DFT results

Ti2VO4 [C2/c, no. 15] by r2SCAN+U with independent particles and r2SCAN+U's gap → polarization anisotropy of the absorption onset 0.04 eV, independent-particle electronic dielectric constant 6.69, abs. coeff. (589 nm) 24.79 per μm, photovoltaic efficiency limit for an absorber thickness of 50 nm 18.6 %
ordoñezite (zinc antimonate) by r2SCAN with independent particles and HSE06's gap → V-number 28.5, polarization anisotropy of the absorption onset 0.47 eV, independent-particle electronic dielectric constant 3.86, photovoltaic efficiency limit for an absorber thickness of 500 nm 1.1 %, abs. coeff. (589 nm) 0.00 per μm
cobalt manganite [I4_1/amd, no. 141], temperature: 300 by HSE06 hybrid DFT → Γ_4ph/Γ_total of heat-carrying modes (300 K, BTE, HSE06) 5.8 %, phonon mean free path at which the normalized cumulative κL reaches 0.5 (BTE with HSE06, T = 300 K) 110.4 nm
YRu2CP [Cmcm] by r2SCAN meta-GGA → heat of formation -0.8 eV per atom
PbTi2O5 [Pmmn, no. 59] by r2SCAN meta-GGA → lattice thermal conductivity κa at 300 K from r2SCAN BTE calculations 3.97 W/(m·K), lattice contribution to the thermal conductivity along b at 300 K (Boltzmann transport, r2SCAN meta-GGA) 2.98 W/(m·K), c-axis κ_lat at 300 K from first-principles Boltzmann transport (r²SCAN) 1.37 W/(m·K), Λ50 at 300 K (phonon BTE, r2SCAN) 2.9 nm, directionally averaged lattice thermal conductivity κl at 300 K for a monoisotopic composition (Peierls–Boltzmann equation, r2SCAN) 2.79 W/(m·K), 4-phonon to total scattering rate ratio for heat-carrying modes (phonon BTE, r2SCAN, 300 K) 17.2 %
CaNi3(CO3)4 [R32, no. 155], (01-12) face by r2SCAN+U → surface formation energy 0.8 J m⁻²
BaMg2P2 [P-3m1, no. 164] by phonons at Γ and the response to a field (r2SCAN+rVV10) → static dielectric constant εs (AMSET input) 14.0, effective polar optical phonon energy ħω_po 34 meV
Cs2LiAlCl6 [P-3m1, no. 164] by r2SCAN+rVV10 → density 3.26 g/cm3, energy relative to competing phases -17 meV per atom, atomisation energy per atom 3.66 eV per atom
Sb4As3 [R-3m, no. 166] by r2SCAN+rVV10 → heat of formation 0.0 eV per atom
Pb2SeS [R-3m] by G0W0@r2SCAN → hole Fermi-surface complexity factor from one-shot GW 1.7, G0W0 hole effective mass along the lightest direction 0.09 m_0, one-shot GW effective mass of holes in the heaviest direction 0.12 m_0, assured p-type complexity factor calculated with G0W0 0.9, assured hole density-of-states effective mass (G0W0) 0.09 m_0
Sc2Ni [Fd-3m, no. 227] by r2SCAN+rVV10 → width of the energy window where the principal components of Re ε differ in sign 0.00 eV, C* 4, CIE 1976 lightness (L*) 78, CIE a* -2, b* (yellowness/blueness) -4, lowest of the three principal plasma energies 1.30 eV
Ca4ZnSe5 [R3m, no. 160] by Boltzmann equation in r2SCAN+rVV10 → average phonon linewidth-to-frequency ratio at 300 K from the Boltzmann transport equation with r2SCAN 9.84 %